DFT results

Crystal & Symmetry & System & measured & Method & Remark & E$_{form}$ [eV/atom] \\
\hline
TiLi$_2$KCsSe$_4$ & P2 & - & - & r2SCAN meta-GGA & - & -1.5 \\
Pb$_3$SnMgSe$_5$ & Cm & - & - & optB88-vdW & doubtful: it includes the strain energy of another functional's geometry & -0.8 \\
MoTa$_5$N$_6$ & P$\bar{6}$ & - & - & TM & doubtful: it includes the strain energy of another functional's geometry & -1.1 \\
Ir$_2$Ta$_3$Zr$_3$ & R32 & - & - & BEEF-vdW & - & -0.4 \\
RhHf$_3$S$_6$ & R$\bar{3}$ & - & - & HSE06 hybrid DFT & doubtful: it includes the strain energy of another functional's geometry & -1.5 \\
antiperovskite Sr3SnO & Pm-3m & - & - & GGA-PBEsol & - & -1.6 \\
RuZrHfSi$_2$ & C2/m & - & - & r2SCAN meta-GGA & - & -1.0 \\
HfSeTe & P$\bar{3}$m1 & two-dimensional structure, 1 layer & - & vdW-DF2 & doubtful: it includes the strain energy of another functional's geometry & -1.0 \\
SrCl$_4$ & P$\bar{1}$ & - & - & PBEsol+D3(BJ) & doubtful: it includes the strain energy of another functional's geometry & -1.7 \\
Sn$_4$NiPd$_2$ & R$\bar{3}$m & - & - & TM & doubtful: it includes the strain energy of another functional's geometry & -0.4 \\
HgAg$_2$I$_4$ & I$\bar{4}$2m & - & - & GAM & doubtful: it includes the strain energy of another functional's geometry & -0.4 \\
Zn$_3$AuAgRh & I4/mmm & - & - & PET-OMAD-S (machine-learned potential) & - & -0.3 \\
In$_3$Fe & P4$_2$/mnm & - & - & GGA-PBEsol & - & 0.0 \\
OsW$_2$Te$_4$ & P$\bar{1}$ & - & - & HSE06 hybrid DFT & - & -0.2 \\
ZrRuCoGa & F-43m & - & - & GGA-PBEsol & - & -0.5 \\
Ta4FeRh & P4/mcc & - & - & optB86b-vdW & doubtful: it includes the strain energy of another functional's geometry & -0.2 \\
Cu$_3$Ir$_2$ & R$\bar{3}$m & - & - & GGA-PBEsol & - & 0.1 \\
VMoPt12Pd2 & I4/mmm & - & - & GGA-PBEsol & - & -0.3 \\
Si$_2$GeC$_3$ & Cm & - & - & GGA-PBEsol & - & -0.1 \\
CrCuBaS$_3$ & P2$_1$/m & - & - & HSE06 hybrid DFT & doubtful: it includes the strain energy of another functional's geometry & -1.3 \\
HgAg$_2$SiS$_3$Se & Cm & - & - & r2SCAN meta-GGA & - & -0.4 \\
InCo$_3$Sc$_2$ & P6$_3$/mmc & - & - & PET-OMat-S (machine-learned potential) & - & -0.3 \\
InTi$_4$GeN$_2$ & P$\bar{6}$m2 & - & - & PET-OMAD-S (machine-learned potential) & - & -1.3 \\
ZrTiPd & I4mm & - & - & optPBE-vdW & doubtful: it includes the strain energy of another functional's geometry & -0.5 \\
Cs2TcBr4I2 & I4/mmm & - & - & rev-vdW-DF2 & doubtful: it includes the strain energy of another functional's geometry & -1.2 \\
Au6Ag5Ge & C2/m & - & - & HSE06 hybrid DFT & doubtful: it includes the strain energy of another functional's geometry & 0.0 \\
ScYAsTe & R3m & - & - & SevenNet-0 (machine-learned potential) & - & -1.4 \\
GaTa$_4$Se$_4$S$_4$ & F$\bar{4}$3m & - & - & MS1 & - & -0.9 \\
Gd2O3 & Ia-3 & - & formation enthalpy = -1826.9 kJ/mol (298.15 K) & HSE06 hybrid DFT & - & -3.6 \\
ordered Ta$_{1.75}$Nb$_{1.25}$Cr & P$\bar{4}$3m & - & - & AM05 & doubtful: it includes the strain energy of another functional's geometry & 0.1 \\
La6CoRhC8 & P-1 & - & - & r2SCAN meta-GGA & - & -0.4 \\
Ag$_8$Sb & I4/mmm & - & - & WC & doubtful: it includes the strain energy of another functional's geometry & 0.0 \\